Computed values

Task: estimate the r2SCAN+U result for orthorhombic barium yttrium iron oxide Ba2YFeO5 (Cmc21).
Answer: distance between the nearest iron and oxygen atoms 1.83 Å, distance between the nearest yttrium and oxygen atoms 2.15 Å and distance between the nearest barium and oxygen atoms 2.69 Å

Task: estimate the r2SCAN+U+rVV10 result for triclinic C4H4Mn3O10P2 (P-1).
Answer: total magnetic moment per atom 0.22 Bohr magnetons per atom

Task: estimate the r²SCAN result for tetragonal copper gold aluminum sulfide CuAuAl2S4 (I-42m).
Answer: electron effective mass 0.23 m_0

Task: estimate the r²SCAN result for hexagonal intermetallic Y2Sn (P-62m).
Answer: theoretical band gap with SOC 0.00 eV

Task: estimate the r2SCAN + spin-orbit coupling result for NH4NaSO4·2H2O (P212121).
Answer: spin-splitting energy ΔE (VB) 2 meV and conduction-band spin splitting 0.00 meV

Task: estimate the r²SCAN result for Ba3SrZn8 (P3m1).
Answer: real dielectric function ε1(633 nm) -0.62 and imaginary relative permittivity (2nk) at 633 nm 19

Task: estimate the r2SCAN+rVV10 result for triclinic C10H20Cl2CuN4O10 (P-1).
Answer: pressure derivative of the band gap -14.7 meV/GPa, theoretical dE_g/d ln V 0.26 eV, theoretical logarithmic volume derivative of the minimum direct bandgap -1.06 eV and incompressibility K 17.7 GPa

Q: What does r2SCAN+rVV10 shifted to the HSE06 gap give for orthorhombic intermetallic Ba2CaBi2 (Ibam)?
A: The a-axis refractive index at 589 nm is 4.17, the RI at 589 nm (along b) is 3.61 and the RI at 589 nm (along c) is 3.82.